Nb₂SbO₆F [Imma] by HSE06 with spin-orbit coupling where it matters, at 300 K => electron density-of-states effective mass (HSE06) 0.63 m₀
SnF₂ [P4₁2₁2] by HSE06 with spin-orbit coupling where it matters, at 300 K => electron density-of-states effective mass (HSE06) 1.66 m₀
rhombohedral LaGaO₃, carriers: electrons by HSE06 with spin-orbit coupling where it matters, at 300 K => electron density-of-states effective mass (HSE06) 0.49 m₀
Sr₂HoNbO₆ [I4/m] by DFT-HSE06 (remark: without spin-orbit coupling) => electron density-of-states effective mass (HSE06) 4.84 m₀, HSE06 Fermi surface complexity factor for electrons 12.8, minimum eigenvalue of the electron effective mass tensor at the HSE06 level 0.56 m₀, effective mass m* of electrons along the axis of largest mass from the HSE06 hybrid functional 1.26 m₀, minimum vertical separation between the two lowest conduction bands near the CBM (HSE06) 0.00 eV, assured n-type complexity factor calculated with the HSE06 hybrid functional 6
Sr3Ge2P4 [P21/c] by HSE06 with spin-orbit coupling where it matters, at 300 K => electron density-of-states effective mass (HSE06) 1.64 m₀
ZnGaAsS [R3m] by HSE06 with spin-orbit coupling where it matters, at 300 K => electron density-of-states effective mass (HSE06) 0.14 m₀
chalcopyrite ZnSiAs₂ [I4̄2d] by HSE06 with spin-orbit coupling where it matters, at 300 K => electron density-of-states effective mass (HSE06) 0.56 m₀